DFT results

Task: estimate the rev-vdW-DF2 result for surface-bound RhO(hfacac) on Rh(211) (hfac: hexafluoroacetylacetonate).
Answer: shortest bond from adsorbate Rh to surface Rh 2.60 Å, d(O_ads–Rh_surf), shortest 1.98 Å, d(C_ads–Rh_surf), shortest 2.12 Å, longest Rh-O bond length in the adsorbate 2.02 Å, longest O-C bond length in the adsorbate 1.38 Å and longest carbon-carbon bond length in the adsorbate 1.54 Å